Calculated properties

When BiPrO<sub>3</sub> (space group R3c) is calculated with HSE06 (remark: 4f levels left out), the calculated band gap is 4.26 eV.
We ran r2SCAN+U on the (110) surface of WO3 (space group P21/c) and found that its surface energy σ is 0.62 J m-2.
When CuCaLiGeS<sub>4</sub> (space group Pc) is calculated with r2SCAN, for one domain at 0 K, the absolute value of the piezoelectric charge constant d<sub>33</sub> along the c axis is 24.0 pC/N.
We ran r2SCAN+U on Cu<sub>2</sub>CaO<sub>2</sub> (space group I4<sub>1</sub>/amd) and found that its total magnetic moment per atom is 0.00 μ_B/atom.
When CdAgSc (space group I4mm) is calculated with r2SCAN+rVV10, from the Fermi surface, the average plasma frequency is 2.88 eV.
We ran PBEsol on the (211) facet of Mo<sub>2</sub>TiGe (space group Fm-3m) and found that its surface energy σ is 1.64 J m-2.
We ran r2SCAN on Pd<sub>4</sub>BiLa<sub>3</sub>O<sub>10</sub> (space group Pm) and found that its calculated E<sub>g</sub>^dir is 1.65 eV.
When MgBa<sub>2</sub>AsP (space group Cmc2<sub>1</sub>) is calculated with HSE06, the calculated band gap is 1.59 eV.
When Cu3ZnS8 (space group R-3) is calculated with r2SCAN, the difference in reflectivity between polarization directions at a wavelength of 633 nm is 3 points, the ⟨ε<sub>2</sub>^inter⟩ (λ = 800–2500 nm) is 9.7, the volume-normalized absorption cross-section of a small spherical particle in water, averaged over λ = 700–1350 nm is 24.2 μm² per μm³ and the volume-normalized absorption cross-section of a small spherical particle in water, averaged over λ = 400–700 nm is 7.6 μm² per μm³.
We ran r2SCAN+rVV10 on GaAg<sub>2</sub>Rb<sub>3</sub>S<sub>4</sub> (space group P2<sub>1</sub>/c) and found that its formation energy from the elements is -0.95 eV/atom.
When the (10-3) facet of BiIn<sub>2</sub>La<sub>2</sub>Sb<sub>3</sub> (space group Pm) is calculated with r2SCAN+rVV10, the surface energy σ is 0.79 J m-2.
When BaGe2Se5 (space group Fd-3m) is calculated with r2SCAN+rVV10, the atomic volume is 29.9 Å³/atom.
When SnTiF<sub>6</sub> (space group P1) is calculated with r2SCAN, the max. k_t² is 25.5 %, the e<sub>33</sub>,max is 1.56 C/m2, the largest g<sub>33</sub> over all crystal orientations is 244.2 mV m/N, the hydrostatic piezoelectric charge coefficient is 26.2 pC/N and the max. thickness-shear k² is 30.1 %.
We ran r2SCAN+rVV10 on the (100) facet of Cd<sub>4</sub>TeSe<sub>3</sub> (space group Pmm2) and found that its surface energy σ is 0.44 J m-2.
When AlBO<sub>3</sub> (space group P2<sub>1</sub>/c) is calculated with HSE06, the calculated E<sub>g</sub>^dir is 8.32 eV.
When the (10-11) facet of Sc<sub>4</sub>AsSe<sub>3</sub> (space group P6<sub>3</sub>/mmc) is calculated with r2SCAN, the surface energy σ is 0.95 J m-2.
When Sr<sub>2</sub>Si<sub>5</sub>N<sub>8</sub> (space group Pmn2<sub>1</sub>) is calculated with r2SCAN, the mass density is 3.90 g/cm³, the signed distance to the hull of all other phases (positive above) is -48 meV per atom and the energy of cohesion is 5.74 eV/atom.
When HgCdAs4 (space group Pc) is calculated with r2SCAN+rVV10, the total magnetic moment per atom is 0.00 μ_B/atom.
We ran r2SCAN on the (110) facet of half-Heusler NiScSb (space group F-43m) (non-spin-polarized) and found that its IP is 3.90 eV.
When ZnMg<sub>5</sub>Sb<sub>2</sub>As<sub>2</sub> (space group P3m1) is calculated with HSE06, the calculated E<sub>g</sub>^dir is 1.14 eV.
We ran r2SCAN on AlLaS<sub>3</sub> (space group Pnma) and found that its bulk modulus B is 86 GPa.
We ran r2SCAN on the (001) surface of ReRuOsB6 (space group Amm2) and found that its surface energy σ is 2.84 J m-2.
When Mo<sub>2</sub>TiC<sub>2</sub> (space group P-3m1) is calculated with PBEsol, the formation energy from the elements is -0.53 eV/atom.
When BaCaO4 (space group P-1) is calculated with an optimally tuned hybrid (PBE-based), the tuned short-range Hartree–Fock exchange fraction is 35.9 % and the spatial spread of the Wannier orbital on which the hybrid functional is tuned is 1.78 Å².